Calculated properties

When C2H6 on Si-terminated NiSi2(111) is calculated with rev-vdW-DF2, the ΔZPVE on adsorption is 0.01 eV, the net adsorbate charge (Bader partitioning of the electron density) is -0.03 e, the ΔΦ (after minus before adsorption) at one adsorbate per 1.15 nm² is -0.06 eV and the highest harmonic vibrational frequency of the adsorbate is 3009 1/cm. We ran HSE06 on r2SCAN geometries on an H atom (neighbours Zn at 1.76 Å (which has 4 O), Zn at 1.85 Å (4 O); nearest O at 2.41 and 2.43 Å) with the most spin in its sphere at interstitial H (charge 0; as H on metal; nearest metals Zn at 1.8 Å, Zn at 1.8 Å, In at 3.6 Å, In at 3.6 Å and Zn at 3.6 Å) in amorphous InZnO_x (In/Zn = 1/1) (remark: a learned potential made the glass; this form is never the stable one in HSE06) and found that its one-third of the trace of the ¹H hyperfine tensor is 920 MHz, its A_min(¹H) (hyperfine principal value of smallest magnitude) is 919 MHz, its intermediate-magnitude principal value of the ¹H hyperfine tensor is 920 MHz and its principal value of A(¹H) with the largest magnitude is 922 MHz. We ran PBEsol on HSE06 geometries on the B_C-B_C complex in 4H-SiC [P63mc, hexagonal] (4H polytype, charge -1, spin 1/2, on the quasi-cubic site of C and the quasi-cubic site of C, about Cs symmetry, nucleus: C with 4 Si at 1.84 to 1.89 Å, 3.1 Å from the atom with the most spin) and found that its ¹³C Fermi contact term a is 0.61 MHz, its anisotropic ¹³C HFC A_aniso (A∥ = A_iso + 2A_aniso) is 2.23 MHz and its site spin magnetisation (Voronoi-cell integration) is 0.021 electrons. We ran transition-state theory on ωB97M-V//r2SCAN+rVV10 on (cyclopentadienyl)tris(dimethylamido)hafnium adsorbed on hydroxylated m-ZrO2(-111) surface (4.5 bridging OH/nm²) (lateral cell area 1.33 nm², under 10 Pa of gas) (remark: not checked against measurements; a lower, reacted state exists; includes a rearrangement of the surface) and found that its lg θeq for molecular adsorption at 250 °C, with no reactions considered is -5.1.